{"compound": "hydrogenated amorphous silicon carbonitride (SiCN:H) with 39% H (modelled as Si36N22C28H54)", "system": "one Ne atom, at one cell's bottleneck, in a ring of 12 Si, 5 C and 7 N atoms, centred 1.75 Å from the nearest atom of the undisturbed glass, closest contact Ne to H 2.01 Å", "method": "PBE0-D3(BJ) on r2SCAN+rVV10 geometries", "remark": "not checked against measurements; the glass is a bond-switching model", "overall permeation barrier along the optimal minimum-energy path (MEP) through the glass, referenced to the isolated gas species [eV]": 0.72, "diffusion activation energy ED (maximum along the most favourable pathway through the glass, measured from the most stable site) [eV]": 0.81}
{"compound": "amorphous Si4O5N2", "system": "one H2 molecule, at one cell's bottleneck, in a ring of 7 Si, 1 N and 6 O atoms, centred 1.79 Å from the nearest atom of the undisturbed glass, closest contact H to O 2.20 Å", "method": "r2SCAN+rVV10", "remark": "not checked against measurements; a learned potential made the glass", "overall permeation barrier along the optimal minimum-energy path (MEP) through the glass, referenced to the isolated gas species [eV]": 0.85, "diffusion activation energy ED (maximum along the most favourable pathway through the glass, measured from the most stable site) [eV]": 0.96, "permeation-barrier zero-point correction ΔE_ZPE [eV]": 0.13}
{"compound": "porous OSG (SiCOH) with CH3/Si = 2/3 (Si27C18O45H54 cell)", "system": "one CH4 molecule, diffusion bottleneck in a single cell, its center 2.79 Å from the closest atom of the guest-free glass, closest contact d(H···H) = 2.40 Å", "method": "r2SCAN on r2SCAN+rVV10 geometries", "remark": "not checked against measurements; the glass is a bond-switching model; what the saddle joins is unconfirmed; one of the path's saddles is unconfirmed, so the barrier may be too low; a lower path may be missing; the top is approximate, as no saddle converged", "overall permeation barrier along the optimal minimum-energy path (MEP) through the glass, referenced to the isolated gas species [eV]": 0.06, "diffusion activation energy ED (maximum along the most favourable pathway through the glass, measured from the most stable site) [eV]": 0.15}
{"compound": "MgSiO3 glass", "system": "one H2 molecule, bottleneck geometry for a single cell: centre to nearest atom of the empty glass 1.1 Å, ring composition 3 Mg, 3 Si and 6 O, shortest guest–glass separation H···O 1.69 Å", "method": "r2SCAN on r2SCAN+rVV10 geometries", "remark": "not checked against measurements; a learned potential made the glass; bonds of the glass change", "overall permeation barrier along the optimal minimum-energy path (MEP) through the glass, referenced to the isolated gas species [eV]": 1.41, "diffusion activation energy ED (maximum along the most favourable pathway through the glass, measured from the most stable site) [eV]": 1.27}
{"compound": "Si22C22O33H66 model of organosilicate glass (SiCOH) with a methyl-to-silicon ratio of 1", "system": "one Ne atom, bottleneck geometry for a single cell: centre to nearest atom of the empty glass 1.28 Å, shortest guest–glass separation Ne···H 2.22 Å", "method": "r2SCAN+rVV10", "remark": "not checked against measurements; the glass is a bond-switching model", "overall permeation barrier along the optimal minimum-energy path (MEP) through the glass, referenced to the isolated gas species [eV]": 0.21, "diffusion activation energy ED (maximum along the most favourable pathway through the glass, measured from the most stable site) [eV]": 0.33, "permeation-barrier zero-point correction ΔE_ZPE [eV]": 0.02}
{"compound": "a-SiC:H with 42 at.% H (modeled as Si40C44H60)", "system": "one Kr atom, bottleneck geometry for a single cell: centre to nearest atom of the empty glass 1.01 Å, shortest guest–glass separation Kr···H 2.29 Å", "method": "r2SCAN+rVV10", "remark": "not checked against measurements; the glass is a bond-switching model", "overall permeation barrier along the optimal minimum-energy path (MEP) through the glass, referenced to the isolated gas species [eV]": 3.20, "diffusion activation energy ED (maximum along the most favourable pathway through the glass, measured from the most stable site) [eV]": 2.99, "permeation-barrier zero-point correction ΔE_ZPE [eV]": 0.02}
{"compound": "a-C:H with a hydrogen content of 36 at.% (simulation cell C96H54)", "system": "one H2 molecule, at the diffusion bottleneck of one model cell, within a ring of 23 carbon atoms, centred 1.64 Å from the nearest atom of the undistorted glass, with a closest contact of 1.73 Å between H and H", "method": "PBE0-D3(BJ) on r2SCAN+rVV10 geometries", "remark": "the same calculation in r2SCAN+rVV10 missed its lab check on average over such films; the glass is a bond-switching model", "overall permeation barrier along the optimal minimum-energy path (MEP) through the glass, referenced to the isolated gas species [eV]": 0.62, "diffusion activation energy ED (maximum along the most favourable pathway through the glass, measured from the most stable site) [eV]": 0.68}
{"compound": "amorphous carbon-doped silicon oxide (SiCOH) with a methyl/Si molar ratio of one third (represented by Si30C10O55H30)", "system": "one CO2 molecule, diffusion bottleneck in a single cell, Si11O11 ring, centred 2.1 Å from the closest atom of the pristine glass, closest contact O···H at 2.34 Å", "method": "r2SCAN+rVV10", "remark": "not checked against measurements; the glass is a bond-switching model", "overall permeation barrier along the optimal minimum-energy path (MEP) through the glass, referenced to the isolated gas species [eV]": 0.32, "diffusion activation energy ED (maximum along the most favourable pathway through the glass, measured from the most stable site) [eV]": 0.74, "permeation-barrier zero-point correction ΔE_ZPE [eV]": 0.03}
{"compound": "a-SiBCN containing 8 at.% H (Si28B24N54C8H10 cell)", "system": "one H2 molecule, one cell's permeation bottleneck, inside a 4 Si/5 B/9 N ring, center 1.78 Å from the nearest original glass atom position, tightest contact 1.84 Å from H to H", "method": "r2SCAN+rVV10", "remark": "not checked against measurements; the glass is a bond-switching model; for the intact gas, which may also react with the glass", "overall permeation barrier along the optimal minimum-energy path (MEP) through the glass, referenced to the isolated gas species [eV]": 0.09, "diffusion activation energy ED (maximum along the most favourable pathway through the glass, measured from the most stable site) [eV]": 0.27, "permeation-barrier zero-point correction ΔE_ZPE [eV]": 0.09}
{"compound": "amorphous SiOCN with 11% H (modelled as Si40O40N18C10H14)", "system": "one N2 molecule, at one cell's bottleneck, in a ring of 8 Si, 1 C, 2 N and 5 O atoms, centred 2.14 Å from the nearest atom of the undisturbed glass, closest contact N to H 2.38 Å", "method": "r2SCAN on r2SCAN+rVV10 geometries", "remark": "not checked against measurements; the glass is a bond-switching model; for the intact gas, which may also react with the glass", "overall permeation barrier along the optimal minimum-energy path (MEP) through the glass, referenced to the isolated gas species [eV]": 0.54, "diffusion activation energy ED (maximum along the most favourable pathway through the glass, measured from the most stable site) [eV]": 0.58}
{"compound": "ZrO2 glass", "system": "one Ne atom, closest guest–host pair Ne···O at 2.12 Å, in one cell's bottleneck, bounded by a ring of 5 Zr plus 5 O and centred 1.61 Å from the nearest atom of the glass without the guest", "method": "r2SCAN on r2SCAN+rVV10 geometries", "remark": "not checked against measurements; a learned potential made the glass; bonds of the glass change", "overall permeation barrier along the optimal minimum-energy path (MEP) through the glass, referenced to the isolated gas species [eV]": 3.27, "diffusion activation energy ED (maximum along the most favourable pathway through the glass, measured from the most stable site) [eV]": 2.82}
{"compound": "borophosphosilicate glass (Si28B6P4O75, B:P:Si = 3:2:14)", "system": "one CO2 molecule, at the bottleneck window of one cell, a ring made up of 5 Si, 3 B, 1 P and 9 O, centered 1.69 Å from the nearest atom of the guest-free glass, shortest contact r(C···O) = 2.37 Å", "method": "rev-vdW-DF2 on r2SCAN+rVV10 geometries", "remark": "not checked against measurements; the glass is a bond-switching model", "overall permeation barrier along the optimal minimum-energy path (MEP) through the glass, referenced to the isolated gas species [eV]": 1.48, "diffusion activation energy ED (maximum along the most favourable pathway through the glass, measured from the most stable site) [eV]": 1.86}
{"compound": "densified a-SiO2", "system": "one HF molecule", "method": "r2SCAN+rVV10", "remark": "not checked against measurements; the glass is a bond-switching model; in some cells a lower path may be missing", "median Ea for permeation (highest transition state on the easiest route through the glass vs. the free gas, n = 5 cells) [eV]": 0.55, "permeation barrier including zero-point energy, from the gas phase to the top of the easiest path through the glass (median over 5 cells) [eV]": 0.64, "activation energy for diffusion, from the most stable site to the top of the easiest path through the glass (median of 5 cells) [eV]": 1.03, "zero-point-corrected migration barrier (maximum along the most favorable pathway through the glass, referenced to the deepest site, median of 5 simulation cells) [eV]": 1.05}
{"compound": "phosphosilicate glass (P/Si molar ratio 0.125, simulated as Si32P4O74)", "system": "one NH3 molecule, closest guest–host pair H···O at 1.95 Å, in one cell's bottleneck, bounded by a ring of 8 Si plus 8 O and centred 1.89 Å from the nearest atom of the glass without the guest", "method": "PBE0-D3(BJ) on r2SCAN+rVV10 geometries", "remark": "not checked against measurements; the glass is a bond-switching model; a lower path may be missing", "overall permeation barrier along the optimal minimum-energy path (MEP) through the glass, referenced to the isolated gas species [eV]": 0.56, "diffusion activation energy ED (maximum along the most favourable pathway through the glass, measured from the most stable site) [eV]": 1.29}
{"compound": "HfSiO4 glass", "system": "one Kr atom", "method": "rev-vdW-DF2 on r2SCAN+rVV10 geometries", "remark": "not checked against measurements; a learned potential made the glass; in some cells the top is approximate, as no saddle converged", "median Ea for permeation (highest transition state on the easiest route through the glass vs. the free gas, n = 5 cells) [eV]": 2.75, "activation energy for diffusion, from the most stable site to the top of the easiest path through the glass (median of 5 cells) [eV]": 2.45}
{"compound": "hydrogenated amorphous silicon carbonitride (a-SiCN:H, 21 at.% H, Si46N32C26H28 cell)", "system": "one H2 molecule, one cell's permeation bottleneck, inside a 6 Si/3 C/3 N ring, center 1.46 Å from the nearest original glass atom position, tightest contact 1.81 Å from H to H", "method": "rev-vdW-DF2 on r2SCAN+rVV10 geometries", "remark": "not checked against measurements; the glass is a bond-switching model; for the intact gas, which may also react with the glass", "overall permeation barrier along the optimal minimum-energy path (MEP) through the glass, referenced to the isolated gas species [eV]": 1.52, "diffusion activation energy ED (maximum along the most favourable pathway through the glass, measured from the most stable site) [eV]": 1.62}
{"compound": "fluorine-doped silicate glass (SiOF) with 7 at% F (Si36F8O68 supercell)", "system": "one Kr atom, bottleneck geometry for a single cell: centre to nearest atom of the empty glass 2.34 Å, shortest guest–glass separation Kr···F 2.87 Å", "method": "PBE0-D3(BJ) on r2SCAN+rVV10 geometries", "remark": "not checked against measurements; the glass is a bond-switching model", "overall permeation barrier along the optimal minimum-energy path (MEP) through the glass, referenced to the isolated gas species [eV]": 0.50, "diffusion activation energy ED (maximum along the most favourable pathway through the glass, measured from the most stable site) [eV]": 0.80}
{"compound": "amorphous HfAl2O5", "system": "one H2O molecule", "method": "PBE0-D3(BJ) on r2SCAN+rVV10 geometries", "remark": "not checked against measurements; a learned potential made the glass; for the intact gas, which may also react with the glass; may be too low, as a cell with no path isn't counted; in some cells the gas reacts beyond the saddle", "median Ea for permeation (highest transition state on the easiest route through the glass vs. the free gas, n = 2 cells) [eV]": 1.68}
{"compound": "amorphous GeS2", "system": "one H2 molecule", "method": "r2SCAN+rVV10", "remark": "not checked against measurements; a learned potential made the glass; in some cells the top is approximate, as no saddle converged, or one of the path's saddles is unconfirmed, so the barrier may be too low", "median Ea for permeation (highest transition state on the easiest route through the glass vs. the free gas, n = 5 cells) [eV]": 0.20, "permeation barrier including zero-point energy, from the gas phase to the top of the easiest path through the glass (median over 5 cells) [eV]": 0.28, "activation energy for diffusion, from the most stable site to the top of the easiest path through the glass (median of 5 cells) [eV]": 0.30, "zero-point-corrected migration barrier (maximum along the most favorable pathway through the glass, referenced to the deepest site, median of 5 simulation cells) [eV]": 0.32}
{"compound": "Nb2O5 glass", "system": "one Ne atom, closest guest–host pair Ne···O at 2.33 Å, in one cell's bottleneck, bounded by a ring of 5 Nb plus 5 O and centred 2.13 Å from the nearest atom of the glass without the guest", "method": "r2SCAN+rVV10", "remark": "not checked against measurements; a learned potential made the glass", "overall permeation barrier along the optimal minimum-energy path (MEP) through the glass, referenced to the isolated gas species [eV]": 0.63, "diffusion activation energy ED (maximum along the most favourable pathway through the glass, measured from the most stable site) [eV]": 0.78, "permeation-barrier zero-point correction ΔE_ZPE [eV]": 0.04}
{"compound": "Si3N4 glass", "system": "one Ar atom, at the diffusion-path bottleneck for a single cell, surrounding ring of 5 Si and 5 N, nearest atom of the undisturbed glass 2.03 Å from the centre, closest gas–glass pair Ar–Si at 2.40 Å", "method": "PBE0-D3(BJ) on r2SCAN+rVV10 geometries", "remark": "not checked against measurements; a learned potential made the glass; bonds of the glass change", "overall permeation barrier along the optimal minimum-energy path (MEP) through the glass, referenced to the isolated gas species [eV]": 6.53, "diffusion activation energy ED (maximum along the most favourable pathway through the glass, measured from the most stable site) [eV]": 5.66}
{"compound": "Si2N2O glass", "system": "one N2 molecule, within a ring of 8 Si, 6 N and 2 O at a single cell's bottleneck, centred 1.54 Å from the nearest atom of the undeformed glass, tightest contact 2.27 Å from N to O", "method": "PBE0-D3(BJ) on r2SCAN+rVV10 geometries", "remark": "not checked against measurements; a learned potential made the glass; for the intact gas, which may also react with the glass", "overall permeation barrier along the optimal minimum-energy path (MEP) through the glass, referenced to the isolated gas species [eV]": 4.44, "diffusion activation energy ED (maximum along the most favourable pathway through the glass, measured from the most stable site) [eV]": 3.86}
{"compound": "amorphous Si:H at 10 at.% H concentration (cell composition H12Si108)", "system": "one CH4 molecule, one cell's bottleneck, ring atoms: 11 Si, center to nearest atom of undisturbed glass: 2.05 Å, shortest contact: H–Si 1.78 Å", "method": "r2SCAN+rVV10", "remark": "not checked against measurements; a learned potential made the glass; bonds of the glass change; a lower path may be missing", "overall permeation barrier along the optimal minimum-energy path (MEP) through the glass, referenced to the isolated gas species [eV]": 5.01, "diffusion activation energy ED (maximum along the most favourable pathway through the glass, measured from the most stable site) [eV]": 5.17, "permeation-barrier zero-point correction ΔE_ZPE [eV]": 0.08}
{"compound": "a-SiOC (9 at.% C, H-free, Si42C10O64 supercell)", "system": "one Xe atom, bottleneck geometry for a single cell: centre to nearest atom of the empty glass 2 Å, ring composition 10 Si, 1 C and 9 O, shortest guest–glass separation Xe···O 2.75 Å", "method": "rev-vdW-DF2 on r2SCAN+rVV10 geometries", "remark": "not checked against measurements; the glass is a bond-switching model", "overall permeation barrier along the optimal minimum-energy path (MEP) through the glass, referenced to the isolated gas species [eV]": 2.15, "diffusion activation energy ED (maximum along the most favourable pathway through the glass, measured from the most stable site) [eV]": 2.55}
{"compound": "organosilicate glass (SiCOH) with CH2 as a quarter of its bridges (modelled as Si32C16O48H32)", "system": "one H2 molecule, at one cell's bottleneck, in a ring of 7 Si and 7 O atoms, centred 2.48 Å from the nearest atom of the undisturbed glass, closest contact H to O 2.25 Å", "method": "r2SCAN on r2SCAN+rVV10 geometries", "remark": "not checked against measurements; the glass is a bond-switching model", "overall permeation barrier along the optimal minimum-energy path (MEP) through the glass, referenced to the isolated gas species [eV]": 0.20, "diffusion activation energy ED (maximum along the most favourable pathway through the glass, measured from the most stable site) [eV]": 0.24}
{"compound": "amorphous Al3O3N", "system": "one Ar atom, at one cell's bottleneck, in a ring of 7 Al, 2 N and 5 O atoms, centred 0.81 Å from the nearest atom of the undisturbed glass, closest contact Ar to Al 2.39 Å", "method": "r2SCAN on r2SCAN+rVV10 geometries", "remark": "not checked against measurements; a learned potential made the glass; bonds of the glass change; a lower path may be missing", "overall permeation barrier along the optimal minimum-energy path (MEP) through the glass, referenced to the isolated gas species [eV]": 5.88, "diffusion activation energy ED (maximum along the most favourable pathway through the glass, measured from the most stable site) [eV]": 4.62}